* interstitial H in amorphous In-Si oxide (In:Si = 5:1), 155-atom sample no. 3: HISS + transition-state theory with r2SCAN prefactors (remark: a learned potential made the glass; the activation energy is too high, to judge by measurements on In-Ga-Zn oxides) activation energy of diffusion for the defect in the +1 charge state, 100–400 °C 1.50 eV, log D0 (base 10, D0 in cm²/s) from the Arrhenius relation D = D0 exp(-Ea/kT), q = +1, 100 to 400 °C -1.4